Computed values

GaHfIN (space group Cmcm) by r2SCAN+rVV10 -> variation of reflectance R with polarisation at 633 nm 34 points
O2PbZn (space group Ima2) by HSE -> volume per atom 15.7 A^3/atom
Co2H12LaSr3 (space group Pn-3m) by r²SCAN -> volume per atom 11.2 A^3/atom
Hg2Ni3O8 (space group C2/m), temperature: 900, bands: hse06, carriers: electrons, doping: 19 by r2SCAN's bands fitted to HSE06's (with spin-orbit coupling) -> bandgap of the input band structure (HSE06 with SOC) 1.70 eV
BeIn2S4 (space group Pnma) by r²SCAN -> formation energy per atom -0.88 eV per atom
NiPdP4 (space group P2/m), spin-orbit: if heavy by r²SCAN -> r2SCAN square-wire resistivity ρ (w = 8 nm, T = 300 K, any SOC correction included) 46.5 uOhm cm
In2AlSb3 (space group I-4m2) by r2SCAN+rVV10 -> volume per atom 32.7 A^3/atom
BaTi5N6 (space group P4/nmm) by r²SCAN -> principal plasma energy ratio ħω_p,mid/ħω_p,max 1, fraction of incident solar radiation absorbed by a flat surface 51 %, T_vis (daylight, 10 nm thick film) 63 %, plasmonic quality factor −ε_1/ε_2 at 633 nm 0.33, R(633 nm) 46 %, variation of reflectance R with polarisation at 633 nm 20 points